DFT results

r2SCAN+rVV10 shifted to the HSE06 gap run on S6 Sr2 Tl2 U1 (C2/m) finished: refractive index at 589 nm (along a) = 2.50, refractive index at 589 nm (along b) = 2.68, refractive index at 589 nm (perpendicular to the ab plane) = 2.68
r²SCAN run on Cu5 In1 P1 (P4/mmm) finished: energy of formation = -0.03 eV/atom
r2SCAN+U shifted to the HSE06 gap run on MgNiP2O7 (C2) finished: refractive index at long wavelengths = 1.67, electronic permittivity = 2.79, refractive index at 589 nm = 1.68, birefringence at long wavelengths = 0.010, birefringence at 589 nm = 0.010, Abbe number = 70
HSE run on NH4Fe(HPO3)2 (P63mc) finished: computed least direct gap = 3.75 eV
r²SCAN run on CrTa4S8 (P63/mmc) (remark: metallic, and in good metals electrons carry most of the heat) finished: bulk over shear modulus = 1.25, longitudinal sound speed = 4.92 km/s, transverse sound speed = 3.06 km/s, mean sound speed = 3.38 km/s, Debye temperature = 384 K, minimum lattice thermal conductivity = 0.90 W/(m K)
r²SCAN run on Ga1 Mg2 Sr1 Zn1 (I4mm) (remark: metallic, and in good metals electrons carry most of the heat) finished: bulk over shear modulus = 2.66, longitudinal sound speed = 4.11 km/s, transverse sound speed = 2.05 km/s, mean sound speed = 2.30 km/s, Debye temperature = 238 K, minimum lattice thermal conductivity = 0.55 W/(m K)
r²SCAN run on ScHf2InN (P4/mmm) finished: permittivity at 633 nm (ε1) = 14, permittivity at 633 nm (ε2) = 14
r²SCAN run on Ag1 Ba4 Rh1 (C2/c) finished: states at the Fermi level = 0.30 per eV per atom